When a single Cl-for-O substitution in an amorphous oxide with cation composition In:Ga:Zn = 2:1:2 (O site, original bond lengths Ga–O 1.94 Å, Zn–O 1.98 and 1.99 Å, In–O 2.22 Å, EF at the CBM, referenced to ½Cl₂ and ½O₂) is calculated with DD-PBE0 (remark: a learned potential made the glass; not checked against measurements; one site in one model), the formation energy (charge +1) is 2.40 eV. We ran PBE0-D3(BJ)//ωB97X-D3(BJ) on dissociative electron attachment to gas-phase Mo(CO)(NH₃) producing Mo(CO)⁻ and NH₃ (remark: not checked against measurements; a ground state's spin is unsure) and found that its thermochemical threshold energy at 0 K is 0.42 eV. We ran harmonic transition-state theory on rev-vdW-DF2 on the reaction Al(acac)(CH3)2* → Al(CH3)2* + acac* on Rh(211) (acac: acetylacetonate) (remark: this method missed its lab check on barriers; only an estimate, as no saddle converged) and found that its log10 of the forward rate constant in s⁻¹ (200 °C) is 4.9, its log10 of the forward rate constant in s⁻¹ (300 °C) is 6.1, its log10 of the forward rate constant in s⁻¹ (400 °C) is 7.0, its log10 of the backward rate constant in s⁻¹ (300 °C, per site at unit coverages) is 4.8 and its log10 of the reaction probability per collision from the gas (300 °C) is 0.0. When polar orthorhombic (Pca21) HfO₂ with Ca on 3.12% of the cation sites and compensating vacancies on 1.56% of the O sites ((111) thin film, -2% epitaxial strain, one Hf₃₁CaO₆₃ SQS supercell, lowest unconstrained path found for ferroelectric switching of 32 f.u.) is calculated with DFT (PBEsol) (remark: not checked against measurements), the switching barrier is 26.7 meV per formula unit. We ran DFT (r2SCAN) on a Zn atom (bonded to 4 O; 2.40 Å from the defect) at interstitial H (charge +1; as a hydroxyl; nearest metals Zn at 2.4 Å, Zn at 2.5 Å, Zn at 2.5 Å, Zn at 2.6 Å and Zn at 2.7 Å) in amorphous In-Zn oxide (In:Zn = 1:5) (remark: such values missed their lab check; a learned potential made the glass; includes a lasting rearrangement of the glass) and found that its quadrupole coupling C_Q of ⁶⁷Zn is -16.3 MHz and its field-gradient asymmetry η is 0.54. When a surface Al atom (bonded to 3 O, and to F of the adsorbate; 0.6 Å above the adsorbate-free surface's top heavy atom) beside intact adsorbed WF6 on Al₂O₃(0001) (α phase, clean surface) (adsorbed at an areal density of 0.73/nm²) is calculated with r²SCAN on r²SCAN+rVV10 geometries (remark: partly dissociated, with a bond stretched by over 18%; at best metastable, as a reacted form is lower; a bond of the surface opens), the Bader charge of Al (ground state) is 2.49 e and the Bader charge of Al (with the core hole, counting its charge) is 2.98 e. We ran DFT (r2SCAN) on an O atom (bonded to 3 Ga; 2.50 Å from the defect) at an O vacancy (charge +2; the missing O was bonded to 1 Ga and 2 Zn; nearest metals Zn at 2.2 Å, Ga at 2.5 Å, Zn at 2.8 Å, Ga at 3.1 Å and Ga at 3.5 Å) in amorphous InGaZnO₄ (remark: not checked against measurements; a learned potential made the glass; without the cell's charged background, about 0.2 eV higher per unit of positive charge; with the core hole its sign may differ) and found that its initial-state O 1s binding-energy shift (relative to its element's mean in the defect-free film) is 0.39 eV and its initial-state O 1s binding-energy shift (relative to the same atom without the defect) is 0.10 eV. We ran r²SCAN+rVV10//rev-vdW-DF2 on the reaction cyclo[C(CCH)CHCHCHCHCH]* → cyclo[C(CCH)CCHCHCHCH]* + H* on Mo(110) precovered with 10.7 O per nm² (supercell area of 1.12 nm²) (remark: the same calculation in rev-vdW-DF2 missed its lab check on clean surfaces' barriers; the layer has a lower arrangement that the search missed; the layer rearranges into a higher form than its reference, and a lower one may exist; any barrier to entering the layer is left out) and found that its energy of the transition state relative to the gas-phase reactant is -2.58 eV.